Calculated properties

Task: estimate the r²SCAN on HSE06 geometries result for the C interstitial in sapphire (Al₂O₃) (charge +3, spin 1/2, about C1 symmetry, nucleus: O with 4 Al at 1.85 to 2.01 Å, 2.49 Å from the atom with the most spin) (remark: a lower, rearranged state exists; in a test radical the isotropic part was over 25% off the all-electron value).
Answer: isotropic ¹⁷O hyperfine coupling a -16.6 MHz and axial ¹⁷O hyperfine coupling b (A∥ = a + 2b) -6.20 MHz

Q: What does PBEsol on HSE06 geometries give for Cu on Hf's site in monoclinic HfO2 (P21/c) (charge -1, spin 1, about C1 symmetry, nucleus: O with 1 Cu at 1.92 Å and 2 Hf at 2.03 to 2.10 Å, 1.92 Å from the atom with the most spin, mean of 2 alike) (remark: the ground state is unsure)?
A: The isotropic ¹⁷O hyperfine coupling a is -28.5 MHz, the axial ¹⁷O hyperfine coupling b (A∥ = a + 2b) is -14.1 MHz, the quadrupole coupling eQVzz/h of ¹⁷O is -4.66 MHz and the net spin on the atom (in its Voronoi cell) is 0.182 electrons.

Q: What does HSE06 give for an oxygen–zinc divacancy in B4 OZn (charge +2, spin 1, about Cs symmetry, nucleus: O with 4 Zn at 1.95 to 1.98 Å, 3.04 Å from the atom with the most spin, mean of 2 alike, the lower in isotropic coupling's size of 2 such)?
A: The isotropic ¹⁷O hyperfine coupling a is -1.85 MHz, the axial ¹⁷O hyperfine coupling b (A∥ = a + 2b) is -2.85 MHz, the quadrupole coupling eQVzz/h of ¹⁷O is -0.65 MHz, the field-gradient asymmetry η is 0.18, the net spin on the atom (in its Voronoi cell) is 0.030 electrons and the net s spin on the atom (in its PAW sphere) is 0.001 electrons.

Q: What does PBEsol on HSE06 geometries give for an O vacancy in rutile O₂Ti (#136) (charge 0, spin 1, about C1 symmetry, nucleus: O with 3 Ti at 1.87 to 2.03 Å, 2.03 Å from the atom with the most spin, the lower in isotropic coupling's size of 2 such)?
A: The isotropic ¹⁷O hyperfine coupling a is 1.84 MHz, the axial ¹⁷O hyperfine coupling b (A∥ = a + 2b) is -0.82 MHz and the net spin on the atom (in its Voronoi cell) is 0.009 electrons.